| Crystal | Case | Method | Result |
|---|---|---|---|
| second transition state in the aqueous cleavage of the Si-Si bond of SiH(SiH3)2-SiH3 (a cluster model of silicon) by water (helped by F⁻) | 3 further explicit waters, etchant at 1 mol/L, associative path; at this point: Si-Si breaks | ωB97M-V/SMD//B3LYP-D4 | Wiberg bond index of the Si–Si bond to the leaving group 0.30; IAO partial charge of the central Si 0.56 e; net atomic charge of the leaving Si from IAO population analysis -0.15 e |
| second transition state in the aqueous oxidation of the Si-Si bond of Si(OH)3-SiH3 (a cluster model of silicon) by HO2⁻ | 1 further explicit water, etchant at 1 mol/L, multistep oxidation; at this point: Si-O forms, Si-Si breaks, O-O breaks and H transfer | ωB97M-V/SMD//B3LYP-D4 | Wiberg bond index of the Si–Si bond to the leaving group 0.61; IAO partial charge of the central Si 1.64 e; net atomic charge of the leaving Si from IAO population analysis 0.27 e |
| the intermediate in the aqueous cleavage of the Si-Si bond of Si(OH)3-SiH2BH3⁻ (a cluster model of boron-doped silicon) by HF | 3 further explicit waters, etchant at 1 mol/L, associative path; at this point: adduct | ωB97M-V/SMD//B3LYP-D4 | Wiberg bond index of the Si–Si bond to the leaving group 0.89; IAO partial charge of the central Si 1.52 e; net atomic charge of the leaving Si from IAO population analysis 0.23 e; Si–F Wiberg index for the newly created bond 0.42 |
| the second transition state in the aqueous oxidation of the Si-Si bond of Si(SiH3)(OH)2-SiH3 (a cluster model of silicon) by H2O2 with H3O⁺ | 3 further explicit waters, etchant at 1 mol/L, its parts already together, multistep oxidation; at this point: Si-O forms, Si-Si breaks, O-O breaks and 3 H transfers | ωB97M-V/SMD//B3LYP-D4 | Wiberg bond index of the Si–Si bond to the leaving group 0.71; IAO partial charge of the central Si 1.17 e; net atomic charge of the leaving Si from IAO population analysis 0.28 e |
| first transition state in the aqueous cleavage of the Si-Si bond of SiH3-SiH3 (a cluster model of silicon) by OH⁻ with N(CH3)4⁺ | 3 further explicit waters, etchant at 1 mol/L, its parts already together, associative path; at this point: Si-O forms | ωB97M-V/SMD//B3LYP-D4 | Wiberg bond index of the Si–Si bond to the leaving group 1; IAO partial charge of the central Si 0.44 e; net atomic charge of the leaving Si from IAO population analysis 0.37 e; forming-bond Si–O Wiberg index 0.16 |
| intermediate in the aqueous cleavage of the Si-Si bond of Si(OH)3-SiH3 (a cluster model of silicon) by two HF | 3 further explicit waters, etchant at 1 mol/L, its parts already together, associative path; at this point: adduct | ωB97M-V/SMD//B3LYP-D4 | Wiberg bond index of the Si–Si bond to the leaving group 0.89; IAO partial charge of the central Si 1.56 e; net atomic charge of the leaving Si from IAO population analysis 0.28 e; Si–F Wiberg index for the newly created bond 0.48 |
| the second transition state in the aqueous cleavage of the Si-Si bond of Si(OSiH3)2(SiH3)-SiH3 (a cluster model of silicon under its native oxide) by HF | 3 further explicit waters, etchant at 1 mol/L, associative path; at this point: Si-Si breaks and 2 H transfers | ωB97M-V/SMD//B3LYP-D4 | Wiberg bond index of the Si–Si bond to the leaving group 0.13; IAO partial charge of the central Si 1.52 e; net atomic charge of the leaving Si from IAO population analysis -0.28 e |
| first transition state in the aqueous oxidation of the Si-Si bond of Si(SiH3)F2-SiH3 (a cluster model of silicon) by H2O2 with H3O⁺ | 3 further explicit waters, etchant at 1 mol/L, its parts already together, multistep oxidation; at this point: Si-O forms and H transfer | ωB97M-V/SMD//B3LYP-D4 | Wiberg bond index of the Si–Si bond to the leaving group 0.93; IAO partial charge of the central Si 1.14 e; net atomic charge of the leaving Si from IAO population analysis 0.34 e; forming-bond Si–O Wiberg index 0.40 |
| intermediate in the aqueous cleavage of the Si-Si bond of SiH3-SiH3 (a cluster model of silicon) by HF | 3 further explicit waters, etchant at 1 mol/L, associative path; at this point: adduct | ωB97M-V/SMD//B3LYP-D4 | Wiberg bond index of the Si–Si bond to the leaving group 0.98; IAO partial charge of the central Si 0.53 e; net atomic charge of the leaving Si from IAO population analysis 0.36 e; Si–F Wiberg index for the newly created bond 0.27 |
| second transition state in the aqueous oxidation of the Si-Si bond of Si(OH)3-SiH3 (a cluster model of silicon) by H2O2 with H3O⁺ | 3 further explicit waters, etchant at 1 mol/L, its parts already together, multistep oxidation; at this point: Si-O forms, Si-Si breaks, O-O breaks and 2 H transfers | ωB97M-V/SMD//B3LYP-D4 | Wiberg bond index of the Si–Si bond to the leaving group 0.68; IAO partial charge of the central Si 1.60 e; net atomic charge of the leaving Si from IAO population analysis 0.27 e |
| first transition state in the aqueous oxidation of the Si-Si bond of SiF3-SiH3 (a cluster model of silicon) by peracetic acid | 3 further explicit waters, etchant at 1 mol/L, multistep oxidation; at this point: Si-O forms and H transfer | ωB97M-V/SMD//B3LYP-D4 | Wiberg bond index of the Si–Si bond to the leaving group 0.92; IAO partial charge of the central Si 1.64 e; net atomic charge of the leaving Si from IAO population analysis 0.33 e; forming-bond Si–O Wiberg index 0.27 |
| first transition state in the aqueous cleavage of the Si-Si bond of SiH2(OH)-SiH(SiH3)2 (a cluster model of silicon) by F⁻ | 3 further explicit waters, etchant at 1 mol/L, associative path; at this point: Si-F forms | ωB97M-V/SMD//B3LYP-D4 | Wiberg bond index of the Si–Si bond to the leaving group 0.92; IAO partial charge of the central Si 0.93 e; net atomic charge of the leaving Si from IAO population analysis -0.04 e; forming-bond Si–F Wiberg index 0.19 |
| the second transition state in the aqueous cleavage of the Si-Si bond of SiF-Si across the dimer of a nine-atom cage cut from Si(100) and capped with H (a cluster model of silicon) by HF2⁻ | 3 further explicit waters, etchant at 1 mol/L, associative path; at this point: Si-Si breaks | ωB97M-V/SMD//B3LYP-D4 | Wiberg bond index of the Si–Si bond to the leaving group 0.21; IAO partial charge of the central Si 1.09 e; net atomic charge of the leaving Si from IAO population analysis -0.39 e |
| first intermediate in the aqueous oxidation of the Si-Si bond of SiH2(OH)-SiH3 (a cluster model of silicon) by H2O2 | 3 further explicit waters, etchant at 1 mol/L, multistep oxidation; at this point: adduct | ωB97M-V/SMD//B3LYP-D4 | Wiberg bond index of the Si–Si bond to the leaving group 0.92; IAO partial charge of the central Si 0.90 e; net atomic charge of the leaving Si from IAO population analysis 0.30 e |
| second transition state in the aqueous cleavage of the Si-Si bond of Si(OH)2-Si on an edge of a ten-atom cage cut from silicon and capped with H, as on a (100) face (a cluster model of silicon) by F⁻ | 3 further explicit waters, etchant at 1 mol/L, associative path; at this point: Si-Si breaks | ωB97M-V/SMD//B3LYP-D4 | Wiberg bond index of the Si–Si bond to the leaving group 0.32; IAO partial charge of the central Si 1.50 e; net atomic charge of the leaving Si from IAO population analysis -0.36 e |
| the first transition state in the aqueous oxidation of the Si-Si bond of SiH2(OH)-SiH2PH2 (a cluster model of phosphorus-doped silicon) by peracetic acid | 3 further explicit waters, etchant at 1 mol/L, multistep oxidation; at this point: Si-O forms and 2 H transfers | ωB97M-V/SMD//B3LYP-D4 | Wiberg bond index of the Si–Si bond to the leaving group 0.94; IAO partial charge of the central Si 0.88 e; net atomic charge of the leaving Si from IAO population analysis 0.31 e; forming-bond Si–O Wiberg index 0.29 |
| second transition state in the aqueous cleavage of the Si-Si bond of Si(SiH3)F2-SiH3 (a cluster model of silicon) by water | 3 further explicit waters, in pure water, associative path; at this point: Si-Si breaks | ωB97M-V/SMD//B3LYP-D4 | Wiberg bond index of the Si–Si bond to the leaving group 0.13; IAO partial charge of the central Si 1.58 e; net atomic charge of the leaving Si from IAO population analysis -0.27 e |
| first transition state in the aqueous cleavage of the Si-Si bond of SiH2(OH)-Si(SiH3)(GeH3)2 (a cluster model of SiGe) by HF2⁻ | 3 further explicit waters, etchant at 1 mol/L, associative path; at this point: Si-F forms and 2 H transfers | ωB97M-V/SMD//B3LYP-D4 | Wiberg bond index of the Si–Si bond to the leaving group 0.94; IAO partial charge of the central Si 0.90 e; net atomic charge of the leaving Si from IAO population analysis -0.12 e; forming-bond Si–F Wiberg index 0.14 |
| second intermediate in the aqueous oxidation of the Si-Si bond of SiH(OH)-Si on an edge of a ten-atom cage cut from silicon and capped with H, as on a (100) face (a cluster model of silicon) by H2O2 | 3 further explicit waters, etchant at 1 mol/L, multistep oxidation; at this point: adduct | ωB97M-V/SMD//B3LYP-D4 | Wiberg bond index of the Si–Si bond to the leaving group 0.76; IAO partial charge of the central Si 0.86 e; net atomic charge of the leaving Si from IAO population analysis -0.05 e |
| first transition state in the aqueous cleavage of the Si-Si bond of Si(SiH3)2(OH)-SiH3 (a cluster model of silicon) by OH⁻ with N(CH3)4⁺ | 3 further explicit waters, etchant at 1 mol/L, its parts already together, associative path; at this point: Si-O forms | ωB97M-V/SMD//B3LYP-D4 | Wiberg bond index of the Si–Si bond to the leaving group 0.90; IAO partial charge of the central Si 0.60 e; net atomic charge of the leaving Si from IAO population analysis 0.29 e; forming-bond Si–O Wiberg index 0.13 |
| intermediate in the aqueous oxidation of the Si-Si bond of SiH2(OH)-SiH3 (a cluster model of silicon) by HO2⁻ | 3 further explicit waters, etchant at 1 mol/L, multistep oxidation; at this point: adduct | ωB97M-V/SMD//B3LYP-D4 | Wiberg bond index of the Si–Si bond to the leaving group 0.94; IAO partial charge of the central Si 0.87 e; net atomic charge of the leaving Si from IAO population analysis 0.31 e |
| the second transition state in the aqueous oxidation of the Si-Si bond of Si(OSiH3)2(SiH3)-SiH3 (a cluster model of silicon under its native oxide) by HO2⁻ | 3 further explicit waters, etchant at 1 mol/L, multistep oxidation; at this point: Si-O forms, Si-Si breaks and O-O breaks | ωB97M-V/SMD//B3LYP-D4 | Wiberg bond index of the Si–Si bond to the leaving group 0.64; IAO partial charge of the central Si 1.23 e; net atomic charge of the leaving Si from IAO population analysis 0.22 e |
| first transition state in the aqueous oxidation of the Si-Si bond of SiF-Si across the dimer of a nine-atom cage cut from Si(100) and capped with H (a cluster model of silicon) by peracetic acid | 3 further explicit waters, etchant at 1 mol/L, multistep oxidation; at this point: Si-O forms and H transfer | ωB97M-V/SMD//B3LYP-D4 | Wiberg bond index of the Si–Si bond to the leaving group 0.90; IAO partial charge of the central Si 0.69 e; net atomic charge of the leaving Si from IAO population analysis -0.01 e; forming-bond Si–O Wiberg index 0.27 |
| second transition state in the aqueous oxidation of the Si-Si bond of Si(OH)2F-SiH3 (a cluster model of silicon) by H2O2 | 3 further explicit waters, etchant at 1 mol/L, multistep oxidation; at this point: Si-O forms, Si-Si breaks, O-O breaks and H transfer | ωB97M-V/SMD//B3LYP-D4 | Wiberg bond index of the Si–Si bond to the leaving group 0.65; IAO partial charge of the central Si 1.67 e; net atomic charge of the leaving Si from IAO population analysis 0.32 e |